Computed values

uncharged aqueous species [Ta(C4H4O6)(OH)3(H2O)], octahedral, singlet, ligand bound by 1 alcohol O and 1 carboxyl O, protonated at alcohol O and carboxyl O; ligand, in any protonation state: L-tartrate by B3LYP-D4/C-PCM with 12 explicit outer waters => mean bond length from Ta to the ligand's alcohol O 1.966 Å, mean coordination bond length ⟨Ta–O(carboxyl)⟩ 2.170 Å, average Ta–O distance to the hydroxo ligands 1.917 Å, mean Ta–O(water) bond distance 2.280 Å, number of solute–outer water hydrogen bonds with the solute as donor 5, number of hydrogen bonds donated to the solute by outer-shell water molecules 7
clean ruthenium (0001) surface, reaction Hf(NMe2)4 → C8H23HfN4* + H* (by C-H scission; Hf(NMe2)4 = tetrakis(dimethylamido)hafnium) at a full inhibitor layer of butylphosphonic acid (bound by BuPO3H2 → PC4H10O3* + ½ H2; 5.7 per nm²), less one molecule per cell,, 1.57 nm² cell by optB88-vdW//r²SCAN+rVV10 (remark: not checked against measurements; from a constrained structure, not a true saddle; the reference layer relaxed to a lower form) => transition-state level, with the zero of energy at the separated reactants 3.73 eV, activation energy from the adsorbed state 4.59 eV, ΔE_TS = E_TS(with inhibitor) − E_TS(without inhibitor), best site on each surface 6.46 eV
initially bare monoclinic HfO2(-111), then modified (O replaced by 2 Br: 3.1 per nm²), recoil ejection of Br from the surface, kick along the outward normal to the Br atom, which has 1 Br-Hf bond to the surface and is outermost, 1.31 nm² cell at 0 K, one trajectory after a recoil of 4.961 eV by r²SCAN molecular dynamics (remark: the fragment may still share charge with the slab where its flight was stopped) => outward z-displacement of Br at time 15.94 fs 0.54 Å, outward z-displacement of Br at time 33.5 fs 1.07 Å, outward z-displacement of Br at time 51.5 fs 1.55 Å, outward z-displacement of Br at time 72.5 fs 2.06 Å, outward z-displacement of Br at time 93.49 fs 2.53 Å
non-crystalline InGaZnO4, O atom (neighbours Ga at 1.90 Å (which has 5 O), In at 2.09 Å (6 O), In at 2.10 Å (5 O); 2.55 Å from the defect) at an O vacancy (charge +2; the missing O was bonded to 2 In and 1 Zn; nearest metals Zn at 2.1 Å, In at 2.2 Å, In at 2.4 Å, Ga at 3.1 Å and Ga at 3.4 Å) by r²SCAN with half a core hole (remark: such values missed their lab check; a learned potential made the glass) => oxygen K-edge absorption threshold shift ΔE relative to the same atom in the absence of the defect -0.28 eV, shift in the center of gravity of the O K-edge absorption relative to the same atom without the defect -0.49 eV
Si(100)-(2×1) with two H atoms per dimer, one at each end, Si atom (in Cl3Si; bonded to 3 Cl, and to Si of the surface) of the adsorbed product of the step Si-H* + SiCl4 → Si-SiCl3* + HCl, coverage 0.85 per nm² by r²SCAN on r²SCAN+rVV10 geometries (remark: the product may have lower forms) => net Bader charge of the silicon atom in the ground state 1.85 e, net Bader charge of the core-ionized silicon atom, core-hole charge included 1.31 e, gain in QTAIM electron population of the adsorbate due to the core hole (exaggerates the charge transfer) 0.56
4H-SiC in P63mc, Li on Si's site, on the 2a site with 4 C neighbours at a mean 1.88 Å, with the pure elements as reservoirs by r²SCAN with HSE06 band edges (remark: not checked against measurements) => ΔH_f (E_F = E_VBM + E_g/2) 5.20 eV, lowest-formation-energy charge state at midgap -1 e
amorphous SiO2 with 4.1 OH/nm², reaction O-H* + SiH3(NMe2) → O-SiH3* + HNMe2 (first ligand exchange), 1.45 nm² cell by transition-state theory on RPBE//r²SCAN+rVV10 (remark: r2SCAN+rVV10 missed its lab check on barriers; a lower path may exist; one patch of a glass that a learned potential made; the products lie above the transition state) => log10 of the reaction rate per free site in s⁻¹ from the gas at 1 Torr and 300 °C -1.8, log10 of the reaction rate per free site in s⁻¹ from the gas at 1 Torr and 400 °C -1.6, log10 k_ads→TS (k in s⁻¹) at 100 °C 8.3, log10 k_ads→TS (k in s⁻¹) at 200 °C 9.0
Cu in Fm-3m, free-standing 3.1 nm thick (111) film, 15 atomic layers by RPBE on rescaled r²SCAN geometries => density of states at the Fermi level 0.316 states/(eV atom)
beta-Si3N4, platinum interstitial, net spin 1 μB at charge -1 and 0 μB at charge -2 by DFT (r2SCAN) (remark: one charge is never the lowest (negative U); such barriers missed their lab check, and real ones can be far lower) => classical barrier for electron capture at charge state -1 (configuration-coordinate diagram) 0.20 eV, electron capture barrier from Marcus theory (initial charge state -1) 0.22 eV, classical activation energy for hole capture at charge -2, from the CC diagram 2.45 eV, hole capture barrier from Marcus theory (initial charge state -2) 1.69 eV
reaction Al(hfac)(CH3)* → Al(hfac)* + CH3* on Al-terminated θ-CuAl2(001), hfac: hexafluoroacetylacetonate by harmonic transition-state theory on rev-vdW-DF2 (remark: this method missed its lab check on barriers) => lg(k_fwd/s⁻¹) at 200 °C -3.7, lg(k_fwd/s⁻¹) at 300 °C -0.8, lg(k_fwd/s⁻¹) at 400 °C 1.2, log10 k_b (s⁻¹ per site, unit coverages) at 300 °C 6.8
bare Mo(110), reaction RuCpEt(CO)2 → Ru(C5H5)(CO)2* + Et* (RuCpEt(CO)2 = dicarbonyl(cyclopentadienyl)(ethyl)ruthenium), 1.12 nm² cell by r²SCAN+rVV10 (remark: not checked against measurements) => reaction energy from the separated reactants to the adsorbed products, with the surface annealed -5.54 eV
amorphous Al2O3 with 7.2 OH/nm², reaction HfCp2Me2 → Hf(C5H5)2Me* + Me* (HfCp2Me2 = bis(cyclopentadienyl)dimethylhafnium), 1.11 nm² cell by HSE06-D3(BJ)//r²SCAN+rVV10 (remark: not checked against measurements; one patch of a glass that a learned potential made; other bonds change too; the slab has a lower form) => reaction energy from the separated reactants to the adsorbed products, with the surface annealed -1.62 eV
monoclinic P21/c ZrO2 doped with 6.25% Ce on the cation sites, clamped to the polar phase's (111) plane at +3% biaxial strain, in its own lowest orientation, one quasi-random Zr30Ce2O64 cell by DFT-PBEsol (remark: not checked against measurements) => computed band gap (counting any defect levels) 2.28 eV
amorphous In-Ga-O with In:Ga = 1:2, H atom (neighbours Ga at 1.56 Å (which has 3 O), Ga at 1.91 Å (4 O); nearest O at 2.39 and 2.49 Å; H at 2.23 Å) at an O vacancy holding two H (charge 0; as two H on metals; the missing O was bonded to 4 Ga; nearest metals Ga at 1.6 Å, Ga at 2.1 Å, Ga at 2.3 Å, Ga at 2.3 Å and Ga at 3.2 Å) by HSE06 on r²SCAN geometries (remark: such values missed their lab check, which had only other elements; a learned potential made the glass) => ²H quadrupolar coupling constant (C_Q) 0.099 MHz, asymmetry parameter η of the electric field gradient tensor 0.14
MoO2NBr(a) + H(a) → MoO2N(a) + HBr(a) step on a β-Mo2N(001) slab with both Mo and N in the terminating layer by optB88-vdW//rev-vdW-DF2 (remark: this method puts whole depositions too far uphill) => ΔE_rxn (species adsorbed separately) 1.81 eV
reaction HF* → F* + H* on Ni/Si-terminated NiSi(010) (axes b < a < c) by optB88-vdW//rev-vdW-DF2 (remark: not checked against measurements) => ΔE_rxn (species adsorbed separately) -1.87 eV
C in Fd-3m, No. 227, hydrogen interstitial, net spin 1 μB at charge 0 and 0 μB at charge -1 by DD-r²SCAN => mass-weighted atomic displacement between the relaxed 0 and -1 charge states 0.26 amu^½ Å, largest shift in atomic position between the relaxed 0 and -1 charge states 0.03 Å
gas-phase reaction [Mg(NEtMe)2]2 → 2 Mg(NEtMe)2 by a collision-limit estimate on PBE0-D3(BJ) (remark: not checked against measurements) => log10 of the upper-bound first-order rate constant (s⁻¹) in the high-pressure limit at 200 °C -7.7, log10 of the upper-bound first-order rate constant (s⁻¹) in the high-pressure limit at 300 °C -2.8, log10 of the upper-bound first-order rate constant (s⁻¹) in the high-pressure limit at 400 °C 0.6
Σ5 (310)[001] symmetric tilt grain boundary in bcc W by PBEsol + Landauer transport (remark: the same calculation in r2SCAN missed its lab check) => area-normalized resistance 1.02 fΩ m², mean electron reflectivity 49.3 %, Landauer conductance per unit area 0.4820 ×10¹⁵ S/m²